DFT results

At the HSE06 hybrid DFT level, Sb on Si's site near the interface of nitrided SiO2 on the polar faces of 4H-SiC (3.1 Å deep on the 4H-SiC side of interface 1, nitrided SiO2/Si-face 4H-SiC(0001)) (remark: one site in one model; this method missed its lab check) shows a trap energy ET − EV for the +1/0 transition, with EV of 4H-SiC of 2.97 eV and a trap energy ET − EV for the 0/-1 transition, with EV of 4H-SiC of 3.06 eV.